Simulation summary

With LDA, we obtain for a neutral Ga vacancy (site 3 of 6) in Ga6NP5 (P3m1) (48-atom cell) (remark: doubtful: the moment doesn't fit the electron count, so bands are partly filled on this k-mesh) a total spin magnetic moment of the cell of 0.859 μB and a maximum site-projected spin moment of 0.377 μB.
Calculations on P substituting for N (site 1 of 3) in ScHf4N5 (C2/m) (1 in 15) with HSE yield a substitutional energy of 3.06 eV.
Calculations on Pd₂IrTe₆ (P-31m) with MACE-MPA-0 (machine-learned potential) yield a Voigt–Reuss–Hill shear modulus of 18.37 GPa, a polycrystalline Young's modulus (Hill) of 48.48 GPa, a C11 of 98.92 GPa, a C12 of 47.71 GPa, a C13 of 27.46 GPa and a C33 of 44.36 GPa.
Calculations on O_{F} in HgScRbF₆ (P312) (2.78% O doping) with LDA (remark: doubtful) yield a theoretical max. energy gap near EF of 2.776 eV.
Calculations on a (001) film of Ca2PtAs2 (about 10 Å thick (on the ordered crystal's own axes), with P for the outermost As) with GGA-PBEsol yield an E_vac − EF of 4.09 eV.
With GGA-PBEsol, we obtain for Pb₃Ba (R-3m) a V/N of 32.7 Å^3/atom.
Calculations on Si substituting for Sn (7-fold site) in Ru3Sn7 (Im-3m) (1 in 28) with GGA-PBEsol yield a theoretical electronic gap between occupied and empty levels of 0.000 eV.
Calculations on Br_{Cl} in PdRb₂F₂Cl₂ (Cmmm) (1 out of 8) with rev-vdW-DF2 (remark: doubtful) yield a theoretical max. energy gap near EF of 1.851 eV.
Calculations on the (110) facet of YKFr₂Br₆ (Fm-3m) (16.5 Å slab) with SG4 (remark: doubtful: it includes the strain energy of another functional's geometry) yield a surface formation energy of 0.09 J m-2.
With r²SCAN, we obtain for the (001) surface of TiVGe (P4/nmm) (14.0 Å film) a surface formation energy of 1.93 J m-2.
With HSE06@PBE, we obtain for a slab model of the (10-10) surface of CdSe (around 11 Å in thickness) an electron affinity (EA) of 4.28 eV.
Calculations on the (001) surface of La5RuTe4 (I4/m) (9.6 Å film) with GGA-PBEsol yield a surface formation energy of 0.49 J m-2.
Calculations on neutral Se_{Ge} (next to 4 S, 1 Se and 1 Te) in Ge₆S₃Se₂Te (Cm) (36-atom supercell, referenced to the pure elements) with PET-MAD-S 1.6 (machine-learned potential) (remark: doubtful: it relaxed to a cell whose proportions differ from the given one's by over 8%) yield a formation energy E_f of 0.62 eV.
Calculations on neutral V_{Si} in FeZr₆Si₂ (P31m) (27-atom supercell, referenced to the pure elements) with HSE (remark: doubtful: it includes the strain energy of another functional's geometry) yield a formation energy E_f of 3.60 eV.
Calculations on Pd₂Ge₃ (Pnma) with rev-vdW-DF2 yield a density of states within about 0.4 eV of the Fermi energy of 0.260 states/eV per atom.
With SevenNet-0 (machine-learned potential), we obtain for CrTaN (P31m) a bulk modulus B of 272 GPa.
Calculations on neutral V_{Ti} (site 2 of 3) in TaTi₅N₆ (C2/m) (36-atom simulation cell) with GGA-PBEsol yield a density of states within about 0.4 eV of the Fermi energy of 0.386 states/eV per atom.
With r²SCAN, we obtain for In_{Mg} in CuMgCa (Pbcm) (1 out of 8) a lattice parameter a of 5.771 angstrom, a unit cell dimension b of 7.928 angstrom, a lattice parameter c of 5.999 angstrom, a ⟨dNN⟩ (dopant site, 6-fold coordination) of 2.825 angstrom and a ΔV/V (per-atom volumes) of -0.427 %.
Calculations on neutral V_{Cl} in BiMgRbCl₆ (P312) (27-atom supercell, referenced to the pure elements) with GGA-PBEsol yield a formation energy E_f of 2.99 eV.
With HSE, we obtain for the (001) facet of AlRu₆Ti₅ (Immm) (6.4 Å slab) (remark: doubtful: it includes the strain energy of another functional's geometry) a surface formation energy of 3.20 J m-2.
With PBEsol+DMFT, we obtain for CuBa₂O₃ (C2/m) a largest persistent d-electron local moment in the paramagnet of 0.052 μB, a largest instantaneous d-shell magnetic moment of 0.682 μB and a quasiparticle mass renormalization of 1.181.
With GGA-PBEsol, we obtain for a neutral Sb-on-Pd antisite in Pd3NiSb8 (R-3) (24-atom cell, from the pure elements) a formation energy E_f of 1.96 eV.
With GGA-PBEsol, we obtain for Bi_{Te} (site 3 of 3) in Zn₄Mg₄S₅Te₃ (P3m1) (1 out of 9) (remark: doubtful) a total spin magnetic moment of the cell of 0.124 μB and a maximum site-projected spin moment of 0.030 μB.
With r²SCAN, we obtain for ZnHgS₂ (Pm) a lattice parameter a of 6.915 angstrom, a unit cell dimension b of 3.977 angstrom and a lattice parameter c of 9.879 angstrom.
With r²SCAN+D4, we obtain for CaLa2O4 (Fd-3m) a theoretical max. energy gap near EF of 4.322 eV and a theoretical electronic gap between occupied and empty levels of 4.322 eV.
Calculations on ZnCd₄S₄Te (R3m) with GGA-PBEsol yield a ΔHf of -0.57 eV atom⁻¹.
Calculations on S_{I} in AlSeI (C2/m) (1 out of 12) with r²SCAN+D3(BJ) (remark: doubtful) yield a total spin magnetic moment of the cell of 0.332 μB and a maximum site-projected spin moment of 0.069 μB.
Calculations on Au substituting for Zn (next to 4 Sc, 3 Zn and 4 Zr) in Sc2Zr3Zn2 (R3m) (1 in 8) with BEEF-vdW (remark: doubtful: it includes the strain energy of another functional's geometry) yield a substitutional energy of -0.59 eV.
With GGA-PBEsol, we obtain for GaZnTiZr (I-4m2) a lowest Γ-point phonon frequency excluding acoustic modes (imaginary reported as negative) of 154.0 cm⁻¹.
Calculations on Sr2SiF8 (C2/m) with PET-MAD-S 1.6 (machine-learned potential) yield a V/N of 14.1 Å^3/atom.
Calculations on Al6N5As (R3) with GGA-PBEsol yield a lattice parameter a of 5.643 angstrom and a lattice parameter c of 15.68 angstrom.
With HSE, we obtain for the (100) facet of Al₂Ga₃P₃Sb₂ (Imm2) (8.1 Å slab) an electron affinity (EA) of 3.93 eV.